Compound & Space group & Case & Theory & Result \\
\hline
RbHgGeF6 & C2/m, No. 12 & - & hybrid DFT (HSE06) & volume 17.6 Å³/atom \\
Y2NbRu3 & Cmmm, No. 65 & - & anisotropic Eliashberg theory in PBEsol & superconducting temperature by anisotropic Eliashberg theory 0.0 K \\
TaNbSn & I4mm, No. 107 & - & DFT (r2SCAN) & formation energy -0.11 eV/atom \\
normal spinel Mg2TiO4 & Fd-3m, No. 227 & - & DFT (r2SCAN) & volume 10.5 Å³/atom \\
GaAlGe2Te2 & R3m, No. 160 & - & hybrid DFT (HSE06) & magnetic moment 0.00 μB/atom \\
Cs7AuC58 & P2/m, No. 10 & wavelength: 633, thickness: 10 & DFT (r2SCAN) & contrast of the reflectance between polarisations at 633 nm 52 points; redness a* less yellowness b* 37 \\
Y2C2H3 & C2/m, No. 12 & - & DFT (r2SCAN) & calculated band gap 0.00 eV \\
Li2Mg2PN & R-3m, No. 166 & - & r²SCAN+rVV10 & formation energy -0.57 eV/atom \\
RbIrP & P4/nmm, No. 129 & - & vdW-DF3-opt2 & volume 28.1 Å³/atom \\
Pd3Pb & I4/mmm, No. 139 & - & anisotropic Eliashberg theory in r²SCAN & superconducting temperature by anisotropic Eliashberg theory in r2SCAN 0.0 K \\
Zr4N3H & Pm-3m & - & DFT (r2SCAN) & density 7.03 g/cm³; cohesive energy 6.46 eV/atom; states at Fermi level 0.41 per eV per atom \\
AuS2 & C2/c, No. 15 & - & hybrid DFT (HSE06) & calculated least direct gap 2.05 eV \\
CoSc(BO3)2 & P21/c & - & r²SCAN+rVV10 & volume 8.8 Å³/atom \\
Na2PdCuH6 & Fm-3m, No. 225 & - & r²SCAN with the coupling to phonons & Sommerfeld coefficient γ in r2SCAN 3.97 mJ/(mol K²) \\
IrPS & Pmn21 & - & hybrid DFT (HSE06) & calculated band gap 1.96 eV \\
spinel MgSc2S4 & - & - & DFT (PBEsol) & mean linear thermal expansion at 300 K in the full quasi-harmonic approximation by PBEsol 7.4 10⁻⁶/K; share of the other modes' expansion at 300 K that stiffening modes cancel, by PBEsol 17 % \\